Nb$_3$PdAu in I4mm
functional: r2SCAN
imaginary part of the interband dielectric function at 3 eV: 22
imaginary part of the interband dielectric function at 5 eV: 13

ZrAuIn$_2$ in P4/mmm
functional: r2SCAN
imaginary part of the interband dielectric function at 0.5 eV: 23
imaginary part of the interband dielectric function at 0.75 eV: 22
imaginary part of the interband dielectric function at 1 eV: 21
imaginary part of the interband dielectric function at 1.25 eV: 19
imaginary part of the interband dielectric function at 1.5 eV: 17
imaginary part of the interband dielectric function at 2 eV: 24

CaZnGa in Pnma
functional: r2SCAN
imaginary part of the interband dielectric function at 0.5 eV: 26
imaginary part of the interband dielectric function at 0.75 eV: 27
imaginary part of the interband dielectric function at 1 eV: 32
imaginary part of the interband dielectric function at 1.25 eV: 21
imaginary part of the interband dielectric function at 1.5 eV: 21
imaginary part of the interband dielectric function at 2 eV: 26

SrPd2GeSi in I4mm
functional: r2SCAN
imaginary part of the interband dielectric function at 0.5 eV: 59
imaginary part of the interband dielectric function at 0.75 eV: 29
imaginary part of the interband dielectric function at 1 eV: 18
imaginary part of the interband dielectric function at 1.25 eV: 14
imaginary part of the interband dielectric function at 1.5 eV: 11
imaginary part of the interband dielectric function at 2 eV: 9.0

Ba$_2$Pd$_3$ZnGa$_4$ in P$\bar{4}$m2
functional: r2SCAN
imaginary part of the interband dielectric function at 3 eV: 6.1
imaginary part of the interband dielectric function at 5 eV: 5.0

Ti$_2$Pd$_8$Ge in Immm
functional: r2SCAN
imaginary part of the interband dielectric function at 3 eV: 21
imaginary part of the interband dielectric function at 5 eV: 6.9

Ca$_3$Mg$_2$In$_2$ in Immm
functional: r2SCAN
imaginary part of the interband dielectric function at 0.5 eV: 32
imaginary part of the interband dielectric function at 0.75 eV: 26
imaginary part of the interband dielectric function at 1 eV: 42
imaginary part of the interband dielectric function at 1.25 eV: 32
imaginary part of the interband dielectric function at 1.5 eV: 27
imaginary part of the interband dielectric function at 2 eV: 15

Hf$_5$MoRu$_4$ in P4/mmm
functional: r2SCAN
imaginary part of the interband dielectric function at 0.5 eV: 45
imaginary part of the interband dielectric function at 0.75 eV: 28
imaginary part of the interband dielectric function at 1 eV: 18
imaginary part of the interband dielectric function at 1.25 eV: 20
imaginary part of the interband dielectric function at 1.5 eV: 25
imaginary part of the interband dielectric function at 2 eV: 25

α-CuInSe$_2$
functional: r2SCAN
imaginary part of the interband dielectric function at 3 eV: 4.6
imaginary part of the interband dielectric function at 5 eV: 8.8

Mg3InSn in P21/m
functional: r2SCAN
imaginary part of the interband dielectric function at 0.5 eV: 150
imaginary part of the interband dielectric function at 0.75 eV: 94
imaginary part of the interband dielectric function at 1 eV: 66
imaginary part of the interband dielectric function at 1.25 eV: 65
imaginary part of the interband dielectric function at 1.5 eV: 53
imaginary part of the interband dielectric function at 2 eV: 23

La$_3$Pt$_8$Bi in R3m
functional: r2SCAN
imaginary part of the interband dielectric function at 3 eV: 18
imaginary part of the interband dielectric function at 5 eV: 9.3

SrCu6Zn6 in Immm
functional: r2SCAN
imaginary part of the interband dielectric function at 3 eV: 6.7
imaginary part of the interband dielectric function at 5 eV: 4.9

ScMgB in P$\bar{3}$m1
functional: r2SCAN
imaginary part of the interband dielectric function at 3 eV: 5.2
imaginary part of the interband dielectric function at 5 eV: 5.2

Sr$_2$Zn$_3$Al$_5$ in Ibam
functional: r2SCAN
imaginary part of the interband dielectric function at 3 eV: 20
imaginary part of the interband dielectric function at 5 eV: 4.3

TiFeAl in Cmcm
functional: r2SCAN
imaginary part of the interband dielectric function at 3 eV: 17
imaginary part of the interband dielectric function at 5 eV: 8.8

Sr2NiZn in R3m
functional: r²SCAN+rVV10
imaginary part of the interband dielectric function at 0.5 eV: 65
imaginary part of the interband dielectric function at 0.75 eV: 31
imaginary part of the interband dielectric function at 1 eV: 16
imaginary part of the interband dielectric function at 1.25 eV: 17
imaginary part of the interband dielectric function at 1.5 eV: 15
imaginary part of the interband dielectric function at 2 eV: 10

ScIrIn$_5$ in P4/mmm
functional: r2SCAN
imaginary part of the interband dielectric function at 0.5 eV: 37
imaginary part of the interband dielectric function at 0.75 eV: 38
imaginary part of the interband dielectric function at 1 eV: 33
imaginary part of the interband dielectric function at 1.25 eV: 26
imaginary part of the interband dielectric function at 1.5 eV: 25
imaginary part of the interband dielectric function at 2 eV: 24

PdCu$_2$Zn$_2$ in Immm
functional: r2SCAN
imaginary part of the interband dielectric function at 0.5 eV: 66
imaginary part of the interband dielectric function at 0.75 eV: 29
imaginary part of the interband dielectric function at 1 eV: 20
imaginary part of the interband dielectric function at 1.25 eV: 14
imaginary part of the interband dielectric function at 1.5 eV: 8.9
imaginary part of the interband dielectric function at 2 eV: 7.4

La$_4$ZnGa$_2$ in R$\bar{3}$m
functional: r2SCAN
imaginary part of the interband dielectric function at 0.5 eV: 61
imaginary part of the interband dielectric function at 0.75 eV: 37
imaginary part of the interband dielectric function at 1 eV: 35
imaginary part of the interband dielectric function at 1.25 eV: 41
imaginary part of the interband dielectric function at 1.5 eV: 26
imaginary part of the interband dielectric function at 2 eV: 18

CaYNi$_2$Al$_4$ in Amm2
functional: r2SCAN
imaginary part of the interband dielectric function at 0.5 eV: 66
imaginary part of the interband dielectric function at 0.75 eV: 35
imaginary part of the interband dielectric function at 1 eV: 23
imaginary part of the interband dielectric function at 1.25 eV: 18
imaginary part of the interband dielectric function at 1.5 eV: 18
imaginary part of the interband dielectric function at 2 eV: 16

Ti$_6$IrZn$_5$ in Cmmm
functional: r2SCAN
imaginary part of the interband dielectric function at 0.5 eV: 39
imaginary part of the interband dielectric function at 0.75 eV: 42
imaginary part of the interband dielectric function at 1 eV: 38
imaginary part of the interband dielectric function at 1.25 eV: 34
imaginary part of the interband dielectric function at 1.5 eV: 35
imaginary part of the interband dielectric function at 2 eV: 23

LaYPt$_4$In$_2$ in P$\bar{6}$m2
functional: r2SCAN
imaginary part of the interband dielectric function at 0.5 eV: 90
imaginary part of the interband dielectric function at 0.75 eV: 49
imaginary part of the interband dielectric function at 1 eV: 31
imaginary part of the interband dielectric function at 1.25 eV: 24
imaginary part of the interband dielectric function at 1.5 eV: 17
imaginary part of the interband dielectric function at 2 eV: 10

La$_6$P$_2$Te$_3$Se in C2/m
functional: r²SCAN+rVV10
imaginary part of the interband dielectric function at 0.5 eV: 41
imaginary part of the interband dielectric function at 0.75 eV: 16
imaginary part of the interband dielectric function at 1 eV: 13
imaginary part of the interband dielectric function at 1.25 eV: 4.9
imaginary part of the interband dielectric function at 1.5 eV: 2.6
imaginary part of the interband dielectric function at 2 eV: 1.7

NbFe$_4$Al$_3$ in P4/mmm
functional: r2SCAN
imaginary part of the interband dielectric function at 0.5 eV: 41
imaginary part of the interband dielectric function at 0.75 eV: 32
imaginary part of the interband dielectric function at 1 eV: 26
imaginary part of the interband dielectric function at 1.25 eV: 20
imaginary part of the interband dielectric function at 1.5 eV: 19
imaginary part of the interband dielectric function at 2 eV: 19

MgZrZn$_{10}$ in Pmmm
functional: r2SCAN
imaginary part of the interband dielectric function at 0.5 eV: 46
imaginary part of the interband dielectric function at 0.75 eV: 47
imaginary part of the interband dielectric function at 1 eV: 40
imaginary part of the interband dielectric function at 1.25 eV: 33
imaginary part of the interband dielectric function at 1.5 eV: 32
imaginary part of the interband dielectric function at 2 eV: 28

Zr$_3$Mn$_2$Pd in P4/mmm
functional: r2SCAN
imaginary part of the interband dielectric function at 0.5 eV: 49
imaginary part of the interband dielectric function at 0.75 eV: 39
imaginary part of the interband dielectric function at 1 eV: 32
imaginary part of the interband dielectric function at 1.25 eV: 24
imaginary part of the interband dielectric function at 1.5 eV: 21
imaginary part of the interband dielectric function at 2 eV: 17

Ni$_2$Ru$_2$Rh in C2/m
functional: r2SCAN
imaginary part of the interband dielectric function at 3 eV: 19
imaginary part of the interband dielectric function at 5 eV: 5.4

HfAlSi in Cmcm
functional: r2SCAN
imaginary part of the interband dielectric function at 0.5 eV: 59
imaginary part of the interband dielectric function at 0.75 eV: 37
imaginary part of the interband dielectric function at 1 eV: 26
imaginary part of the interband dielectric function at 1.25 eV: 22
imaginary part of the interband dielectric function at 1.5 eV: 22
imaginary part of the interband dielectric function at 2 eV: 24

Sc6Rh5Au in Cmmm
functional: r2SCAN
imaginary part of the interband dielectric function at 0.5 eV: 103
imaginary part of the interband dielectric function at 0.75 eV: 38
imaginary part of the interband dielectric function at 1 eV: 23
imaginary part of the interband dielectric function at 1.25 eV: 15
imaginary part of the interband dielectric function at 1.5 eV: 12
imaginary part of the interband dielectric function at 2 eV: 8.7

Ti$_5$Rh$_4$Ga in P4/mmm
functional: r2SCAN
imaginary part of the interband dielectric function at 0.5 eV: 83
imaginary part of the interband dielectric function at 0.75 eV: 50
imaginary part of the interband dielectric function at 1 eV: 30
imaginary part of the interband dielectric function at 1.25 eV: 22
imaginary part of the interband dielectric function at 1.5 eV: 18
imaginary part of the interband dielectric function at 2 eV: 16

YPd4Au3O12 in Im-3
functional: r2SCAN
imaginary part of the interband dielectric function at 0.5 eV: 20
imaginary part of the interband dielectric function at 0.75 eV: 11
imaginary part of the interband dielectric function at 1 eV: 6.2
imaginary part of the interband dielectric function at 1.25 eV: 3.6
imaginary part of the interband dielectric function at 1.5 eV: 5.7
imaginary part of the interband dielectric function at 2 eV: 7.7

Ti$_2$PdC in P6$_3$/mmc
functional: r2SCAN
imaginary part of the interband dielectric function at 0.5 eV: 70
imaginary part of the interband dielectric function at 0.75 eV: 48
imaginary part of the interband dielectric function at 1 eV: 31
imaginary part of the interband dielectric function at 1.25 eV: 19
imaginary part of the interband dielectric function at 1.5 eV: 21
imaginary part of the interband dielectric function at 2 eV: 14